[DFT (r2SCAN)] tetragonal AlMoNbTi(110) surface in P4mm, 4.6 Å slab: vacuum work function = 4.79 eV
[MS0] CrAl3, (0001) film, about 9 Å thick, with Ga for the outermost Al (remark: doubtful): vacuum work function = 4.33 eV
[vdW-DF2] LaCoPdSb2 in P4/nmm, (110) surface, 6.8 Å film: vacuum work function = 3.89 eV
[DFT (r2SCAN)] Ag4RuY5, (101) film, ~10 Å thick, indexed on the ordered crystal's axes, outermost Ag replaced by Zn: vacuum work function = 3.35 eV
[N12] Hf2CrN3 in Immm, (010) surface, 8.9 Å film: vacuum work function = 2.41 eV
[AM05] monoclinic C2OZr3(010) surface in C2/m, 9.8 Å slab: vacuum work function = 2.36 eV
[optPBE-vdW] orthorhombic B3Nb2(001) surface in Cmcm, 4.7 Å slab: vacuum work function = 4.61 eV
[r²SCAN+SOC] tetragonal PdRh2Ti3(110) surface in P4/mmm, 6.1 Å slab: vacuum work function = 4.20 eV
[hybrid DFT (HSE06)] trigonal Al2Ir3Mn(10-10) surface in P-3m1, 11.0 Å slab: vacuum work function = 4.62 eV
[DFT (r2SCAN)] cubic AuMoTi2(110) surface in Fm-3m, 4.5 Å slab: vacuum work function = 4.39 eV
[DFT (r2SCAN)] InSe2, neutral In vacancy in a sheet, 24-atom cell (remark: doubtful): vacuum work function = 5.58 eV
[DFT (LDA)] MgScNi in P-62m, (10-10) surface, 18.2 Å film: vacuum work function = 3.49 eV
[DFT (r2SCAN)] YRh2Zn2 in P4/mbm, (100) surface, 14.4 Å film: vacuum work function = 4.36 eV
[HISS] Nb4Sn3 in I4/mmm, (101) surface, 10.6 Å film: vacuum work function = 3.65 eV
[DFT (r2SCAN)] Cu2InSn in Pmmn, (100) surface, 8.2 Å film: vacuum work function = 4.49 eV
[hybrid DFT (HSE06)] orthorhombic Co6Fe5Si(001) surface in Immm, 17.7 Å slab: vacuum work function = 4.74 eV
[hybrid DFT (HSE06)] orthorhombic FeIr3Zn2(010) surface in Cmmm, 19.0 Å slab: vacuum work function = 4.92 eV
[r²SCAN+SOC] orthorhombic BaCu2P4(010) surface in Fddd, 10.0 Å slab: vacuum work function = 3.70 eV
[DFT (r2SCAN)] monoclinic Au7Pd5(100) surface in C2/m, 6.4 Å slab: vacuum work function = 5.13 eV
[DFT-PBEsol] orthorhombic PS4Sc5(010) surface in Immm, 10.3 Å slab: vacuum work function = 2.97 eV
[DFT-PBEsol] L10 PtV(101) surface, 6.6 Å slab: vacuum work function = 5.09 eV
[hybrid DFT (HSE06)] tetragonal Ag3Te2(001) surface in P-421m, 10.2 Å slab: vacuum work function = 5.42 eV
[HSEsol] tetragonal GaRhV2(100) surface in I4/mmm, 8.2 Å slab: vacuum work function = 4.58 eV
[DFT-PBEsol] tetragonal PdPt2Ti2(100) surface in P4/mbm, 10.9 Å slab: vacuum work function = 4.37 eV